Simulation summary

crystal; case; method; remark; adsorption energy before reaction (negative if bound) [eV]; reaction energy (from the separated reactants to the product) [eV]
amorphous SiO2 with 1.4 free OH per nm²; "etch step (*O)2SiF2 + HCl(g) → (*O)SiClF2 + *OH (HCl breaking the Si-O back bond; once the site has reacted with 1 HF), at the Si that starts bonded to F at 1.58, F at 1.58, O at 1.59 and O at 1.60 Å, whose 1.60 Å bond breaks, 1.45 nm² cell"; HSE06-D3(BJ)//r2SCAN+rVV10 with a CCSD(T) cluster correction; "not checked against measurements; one patch of a glass that a learned potential made; one site of one small amorphous model; the surface is metastable, as it has a lower form"; -0.33; 0.27
otherwise H-passivated Si(110) surface; reaction NH3(g) → NH2* + H* (dissociative adsorption) at two top atoms that surface each other across a trough (bare Si and bare Si), lateral cell area of 1.25 nm²; rev-vdW-DF2//r2SCAN+rVV10; not checked against measurements; -1.67; -2.45